1. Pt-Fe compound PtFe3 (P4/mmm): MACE-MPA-0 (machine-learned potential) (remark: without LO-TO splitting) highest Γ-point phonon frequency 239 cm⁻¹
2. ruthenium tungsten oxide (RuWO5) (I4mm): SevenNet-0 (machine-learned potential) (remark: without LO-TO splitting) highest Γ-point phonon frequency 945 cm⁻¹